Simulation summary

[DFT-LDA] AlInIr2O8 [P-1] (remark: doubtful: it includes the strain energy of another functional's geometry): formation energy = -1.74 eV per atom
[GGA-PBEsol] Ag2Ba [P6/mmm]: formation energy = -0.24 eV per atom
[PET-OMAD-S (machine-learned potential)] Pb7SiSn2 [Cm]: formation energy = 0.26 eV per atom
[vdW-DF2] SrCa3Rh2Ag2N2 [Fmmm]: formation energy = -0.81 eV per atom